compound, space group, functional, remark, result
hexagonal SrPdZn4, "P-6m2, #187", optB88-vdW, doubtful: it includes the strain energy of another functional's geometry, heat of formation -0.44 eV/atom
tetragonal Al5NP4, "I-4, #82", HSE06, -, theoretical band gap 2.20 eV